DFT results

[PBEsol+D3] Sr3CaS4 in P4/mmm, #123: theoretical band gap = 2.25 eV
[DD-r²SCANH] trigonal lithium niobate, uniaxial ε_[0001] = +2.4%, ε_⊥ = 0: theoretical band gap = 5.73 eV; vs measured: unstrained LiNbO3 (R3c): optical gap 3.8 eV (single crystal, approximate, absorption edge at 330 nm)
[B3PW91] Ca2LaRuO6 in P-1, #2, in the Ba2LaRuO6 lattice (remark: doubtful: the cells may differ in a second way, such as a distortion that only some of them made, so their differences needn't come from the stated change): theoretical band gap = 2.67 eV
[GW (G0W0 from HSE06)] LiBaBi in P63/mmc, #194: theoretical band gap = 1.37 eV